First-principles data

## β-Si3N4(0001) with 6.0 F per nm² and 6.0 NH per nm², recoil ejection of NH from the surface, kick 25° from the outward normal at a random open azimuth to the group NH as a whole, which has 2 N-Si bonds to the surface and whose N lies 1.32 Å below the highest atom, 1.50 nm² cell at 0 K, one trajectory after a recoil of 11.47 eV
r²SCAN molecular dynamics results
upward displacement of the NH after 63.46 fs: 3.51 Å